Simulation summary

According to LDA (VWN), Ga5Ru2Sr [C2/m, No. 12] has a near-Fermi-level density of states (DOS, window half-width ≈ 0.4 eV) of 0.539 states/eV per atom.

At the BEEF-vdW level, nickel trialuminide [Pmmm, No. 47] shows a near-Fermi-level density of states (DOS, window half-width ≈ 0.4 eV) of 0.411 states/eV per atom.

According to HSE06, AlInLa14 [P4/mmm, No. 123] has a near-Fermi-level density of states (DOS, window half-width ≈ 0.4 eV) of 1.070 states/eV per atom.

At the rSCAN level, Al4PdPt3Sr2 [P-4m2, No. 115] shows a near-Fermi-level density of states (DOS, window half-width ≈ 0.4 eV) of 0.465 states/eV per atom.

According to AM05, Sc-site Cd (14-fold site) in AgMg4Sc3 [P4/mmm, No. 123] (1/12 substitution) has a near-Fermi-level density of states (DOS, window half-width ≈ 0.4 eV) of 0.817 states/eV per atom.

At the r2SCAN level, Ti4Pd2SiGe3 [Amm2] shows a near-Fermi-level density of states (DOS, window half-width ≈ 0.4 eV) of 0.606 states/eV per atom, a VRH shear modulus G of 85.01 GPa, a Hill Young's modulus EH of 215.4 GPa, a formation energy referenced to the P4/mbm phases of Ti2PdSi2 and Ti2PdGe2 of 1.632 meV atom⁻¹, a Poisson's ratio (Voigt–Reuss–Hill average) of 0.267 and a speed of sound (longitudinal, polycrystalline) of 6.185 km s⁻¹.

According to PBEsol, CoGaY [P31m, No. 157] has a near-Fermi-level density of states (DOS, window half-width ≈ 0.4 eV) of 0.847 states/eV per atom.

At the LDA level, a neutral Ca-on-Zn antisite (5-fold site) in Ca2Au4Zn3Sn [P-4m2] (30-atom cell) shows a near-Fermi-level density of states (DOS, window half-width ≈ 0.4 eV) of 0.388 states/eV per atom.